In-Ga-Zn oxide (amorphous, 4:1:1 metal atomic ratio), O atom (bonded to 3 In; 3.69 Å from the defect) at an O vacancy with one H 4.1 Å away (charge -1; as H on metal; the missing O was bonded to 3 In and 1 Ga; the metals nearest to the vacant site are In at 1.6 Å, In at 1.7 Å, In at 2.5 Å, In at 3.3 Å and In at 3.4 Å)
functional: r2SCAN
remark: such values missed their lab check; a learned potential made the glass; it may ionize in a larger cell; metals trap two of the electrons, and in HSE06 such forms are almost never as stable as charge +1
quadrupole coupling C_Q of ¹⁷O: 5.77 MHz
field-gradient asymmetry η: 0.43